compound & symmetry & functional & remark & result \\
\hline
HgFeHF$_6$ & P1 & DFT-HSE06 & - & computed band gap 4.45 eV \\
Ca$_3$Pd$_7$In$_2$ & R$\bar{3}$m & DFT-r2SCAN & - & resistivity times mean free path along worst axis 25.9 ×10⁻¹⁶ Ω m² \\
SmCoB$_5$O$_{10}$ & P2$_1$/c & DFT-HSE06 & 4f moments left out & sizes of the largest moments within atomic spheres (Co) 2.64 μB \\
CaAgSeF & P4/nmm & DFT-r2SCAN & - & formation energy -2.20 eV/atom \\